With r2SCAN+rVV10, we obtain for Al_3 on Si(111):CH3, one CH3 per outermost Si atom (lowest in energy among the heaped or upright isomers) a shortest Al-Al distance in the cluster of 2.50 angstrom, a nearest-neighbor distance to a surface H atom of 3.06 angstrom, a Q_Bader of the cluster of 0.04 e, a sum of the Hirshfeld spin moments of the cluster atoms of 0.9 μB and an adhesion energy of the cluster to the support, without cluster relaxation energy (positive = attractive) of 0.28 eV.
Calculations on an O atom (neighbours Zn at 1.89 Å (which has 4 O), In at 2.07 Å (5 O), In at 2.23 Å (5 O)) in reduced-density amorphous InGaZnO4 (ρ = 4.75 g cm⁻³) (defect-free quenched configuration #6) with HSE06 ΔSCF on r2SCAN geometries (remark: not checked against measurements; a learned potential made the glass) yield an O 1s chemical shift in binding energy, referenced to the average of all O sites in the defect-free film of -0.71 eV.
Calculations on Cu at the Σ5 (001) twist grain boundary in bcc Mo (one solute atom per 0.99 nm²) with RPBE (remark: only its sign in r2SCAN was checked against measurements) yield an effect of solute on work of separation, per solute atom, Rice-Wang (positive = cohesion-enhancing, negative = embrittling), ground-state solute site on either fracture surface of -0.91 eV.
With transition-state theory on ωB97M-V//r2SCAN+rVV10, we obtain for the reaction O-H* + AlMe2(OiPr) → O-AlMe(OiPr)* + CH4 (AlMe2(OiPr) = isopropoxodimethylaluminium) at a full inhibitor layer of (dimethylamino)trimethylsilane (bound by SiMe3(NMe2) + H* → SiC3H9* + C2H7N; 2.7 per nm²), less one molecule per cell, on amorphous Al2O3 with 7.2 OH per nm² (1.11 nm² cell, gas at 10 Pa) (remark: not checked against measurements; one patch of a glass that a learned potential made; the slab has a lower form; with estimated vibrations) a log10 of the site-normalized net reaction rate in s⁻¹ at 150 °C, with competing channels neglected of 4.3, a log10 of the site-normalized net reaction rate in s⁻¹ at 250 °C, with competing channels neglected of 4.3 and a log10 of the site-normalized net reaction rate in s⁻¹ at 350 °C, with competing channels neglected of 4.3.